Q: What does rev-vdW-DF2 give for the reaction HfCp2NCl* → HfCp2N* + Cl* on Hf/N-terminated HfN(100)?
A: The Hf-Cl bond length in the transition state (breaking bond) is 3.23 Å, the modulus of the imaginary harmonic frequency of the transition structure on a rigid slab is 102 cm⁻¹, the net charge on the adsorbate at the saddle point (Bader partitioning) is -1.44 e and the ZPE correction to Ea,fwd is -0.04 eV.